Computed values

* argutite (germanium oxide), (Si(Ge) + Ga(Ge)) complex, energetically preferred configuration in each charge state: DFT-HSE06 (remark: the supercell may bias an open shell's anisotropy; a charge isn't stable at this strain; not checked against measurements) (+1/0) charge transition level above the VBM at -2% biaxial strain in the (001) plane -0.014 eV
* wurtzite GaN (space group P63mc), Ge on Ga's site next to interstitial N, in its lowest form at each charge: DFT-HSE06 (remark: it may have changed its form; not checked against measurements) (+1/0) charge transition level above the VBM at -2% biaxial strain in the (001) plane 1.737 eV